Computed values

ωB97X-D3(BJ) predicts that gaseous Fe(CO)3(SMe2)⁻ (doublet, anion of: tricarbonyl(dimethyl sulfide)iron) has a max. bond angle C-Fe-S of 116 degrees.